With r2SCAN shifted to the HSE06 gap, we obtain for rubidium cobalt plutonium oxide (Rb2CoPu3O12) in R-3m, no. 166 a computed absorption onset relative to the band gap of 0.21 eV, an absorption threshold for vertical transitions at α = 10 μm⁻¹ of 2.87 eV, an α at 589 nm (direct transitions only) of 0.00 per μm and an ideal solar cell efficiency for a 0.5 μm thick absorber with direct absorption only of 12.0 %.